Calculated properties

[HSE06] BaCF2O3Zn (P6_3/m): energy of formation = -2.47 eV per atom
[r²SCAN+rVV10] PRhS (P2_13): energy of formation = -0.87 eV per atom
[r²SCAN] A-site-ordered quadruple perovskite Hg3O12PbTi4 (Im-3): energy of formation = -2.21 eV per atom
[LDA] ErHg2Cd (Fm-3m): energy of formation = -0.49 eV per atom
[r²SCAN] Cu-Ag-Be compound Cu5AgBe4 (P4mm): energy of formation = -0.03 eV per atom
[r²SCAN] Ca-Ag compound CaAg6 (I4/mmm): energy of formation = -0.13 eV per atom
[r²SCAN] Hf-Ir compound HfIr2 (Fm-3m): energy of formation = -0.25 eV per atom
[r²SCAN] ScNb2N2H (P-3m1): energy of formation = -1.35 eV per atom
[HSE06] zinc beryllium telluride ZnBeTe2 (Pna2_1): energy of formation = -0.55 eV per atom
[r²SCAN] HgK2SiTe6Zn2 (C2/c): energy of formation = -0.61 eV per atom
[r²SCAN] four-layer hexagonal barium ruthenate: energy of formation = -2.05 eV per atom
[r²SCAN] AgCaLaS2Se (Pnma): energy of formation = -1.79 eV per atom